First-principles data

In2VTe4 (P-3m1); r2SCAN+DMFT at 600 K with a fixed double counting, paramagnetic; instantaneous local moment by DMFT: 3.178 μB; lasting local moment by DMFT: 3.03 μB
BiCrTeO₆ (P3̄1c, trigonal); PBEsol+DMFT at 600 K, paramagnetic; instantaneous local moment by DMFT: 3.063 μB; lasting local moment by DMFT: 2.92 μB; paramagnet's gap by DMFT: 2.5 eV
Ba2BiIrO6 (R-3); PBEsol+DMFT at 600 K, paramagnetic; instantaneous local moment by DMFT: 1.941 μB; lasting local moment by DMFT: 1.50 μB; paramagnet's gap by DMFT: 0.0 eV
GdTiO3 (Pnma); PBEsol+DMFT at 600 K, paramagnetic; instantaneous local moment by DMFT: 1.323 μB; lasting local moment by DMFT: 0.89 μB; paramagnet's gap by DMFT: 0.5 eV
Cu₃Nb₂O₈ (P1̄, triclinic); r2SCAN+DMFT at 600 K, paramagnetic; instantaneous local moment by DMFT: 0.943 μB; lasting local moment by DMFT: 0.86 μB
BaCuTe₂O₇ (Ama2, orthorhombic); r2SCAN+DMFT at 600 K, paramagnetic; instantaneous local moment by DMFT: 0.936 μB; lasting local moment by DMFT: 0.85 μB
monoclinic FeNbO₄ (P2/c, monoclinic); PBEsol+DMFT at 600 K, paramagnetic; instantaneous local moment by DMFT: 4.715 μB; lasting local moment by DMFT: 4.68 μB; paramagnet's gap by DMFT: 2.9 eV [lab value: optical gap 2.04 eV (monoclinic, powder, diffuse reflectance)]
Ba₄Ir₂O₉ (P3̄m1, trigonal); r2SCAN+DMFT at 600 K, paramagnetic; instantaneous local moment by DMFT: 1.736 μB; lasting local moment by DMFT: 1.05 μB; paramagnet's gap by DMFT: 0.0 eV
Sc₂IrO₆ (P4₂/mnm, tetragonal); r2SCAN+DMFT at 600 K, paramagnetic; instantaneous local moment by DMFT: 2.342 μB; lasting local moment by DMFT: 1.95 μB; paramagnet's gap by DMFT: 0.0 eV
Sr3Mn2O7 (I4/mmm); r2SCAN+DMFT at 600 K, paramagnetic; instantaneous local moment by DMFT: 3.09 μB; lasting local moment by DMFT: 2.89 μB; paramagnet's gap by DMFT: 2.0 eV
NiIrO4 (Cmmm); r2SCAN+DMFT at 600 K, paramagnetic; instantaneous local moment by DMFT: 1.511 μB; lasting local moment by DMFT: 0.98 μB; paramagnet's gap by DMFT: 0.0 eV
RuNbO₄ (I4₁md, tetragonal); PBEsol+DMFT at 600 K, paramagnetic; instantaneous local moment by DMFT: 1.454 μB; lasting local moment by DMFT: 0.72 μB; paramagnet's gap by DMFT: 0.0 eV